DFT results

HSE06 predicts that a La-for-Ge substitution in zincblende GeSi has a minimum La–Si interatomic distance in charge state +1 of 2.78 Å, a displacement of La from the lattice site in charge state +1 of 1.23 Å, a minimum La–Si interatomic distance in charge state 0 of 2.79 Å, a displacement of La from the lattice site in charge state 0 of 1.20 Å, a minimum La–Si interatomic distance in charge state -1 of 2.79 Å and a displacement of La from the lattice site in charge state -1 of 1.18 Å.

DD-RSH-CAM gives a substitutional La impurity in diamond cubic Si a minimum La–Si interatomic distance in charge state +1 of 2.80 Å, a displacement of La from the lattice site in charge state +1 of 1.14 Å, a minimum La–Si interatomic distance in charge state 0 of 2.89 Å, a displacement of La from the lattice site in charge state 0 of 1.14 Å, a minimum La–Si interatomic distance in charge state -1 of 2.83 Å and a displacement of La from the lattice site in charge state -1 of 1.16 Å.